Simulation summary

Q: What does DFT-PBEsol give for the (100) surface of KSmB12 (space group Fm-3m)?
A: The surface energy is 2.5 J/m².

Q: What does r2SCAN+rVV10 give for the (010) surface of Tl3S2 (space group Pm)?
A: The surface energy is 0.5 J/m².

Q: What does DFT-r2SCAN give for a (111) slab of Ba2W2N5 (space group C2/m)?
A: The surface energy is 0.7 J/m².

Q: What does DFT-r2SCAN give for a (100) slab of BaYInO4 (space group Pca21)?
A: The surface energy is 0.7 J/m².

Q: What does r2SCAN+rVV10 give for the (11-20) surface of Li2Ta4O11 (space group R-3c)?
A: The surface energy is 1.3 J/m².

Q: What does r2SCAN+U give for a (20-1) slab of Zn3Ni4Sb2O12 (space group C2/c)?
A: The surface energy is 1.4 J/m².

Q: What does DFT-r2SCAN give for a (111) slab of YCu4Si2 (space group Cmmm)?
A: The surface energy is 1.6 J/m².

Q: What does DFT-r2SCAN give for the (001) surface of La2Zr2O5S2 (space group I4/mmm)?
A: The surface energy is 0.4 J/m².

Task: estimate the r2SCAN+rVV10 result for a (10-11) slab of HgGaSbTe (space group R3m).
Answer: surface energy 0.5 J/m²

Q: What does r2SCAN+rVV10 give for a (110) slab of wurtz-stannite Ag2HgGeS4 (space group Pmn21)?
A: The surface energy is 0.3 J/m².

Q: What does r2SCAN+rVV10 give for a (001) slab of Sr2CaSb2 (space group Ibam)?
A: The surface energy is 0.7 J/m².

Q: What does DFT-r2SCAN give for a (100) slab of orthorhombic BeSiN2?
A: The surface energy is 2.6 J/m².

Q: What does DFT-r2SCAN give for a (11-2) slab of NaNi4H8 (space group C2/m) (no spin)?
A: The surface energy is 0.5 J/m².

Task: estimate the DFT-r2SCAN result for the (1-22) surface of Ge3Si13 (space group P1) (remark: may be polar).
Answer: surface energy 1.6 J/m²

Task: estimate the DFT-r2SCAN result for a (101) slab of Co3Al2B2 (space group Cmmm).
Answer: surface energy 1.8 J/m²

Task: estimate the DFT-r2SCAN result for the (112) surface of Al2SbAs (space group P-4m2).
Answer: surface energy 0.7 J/m²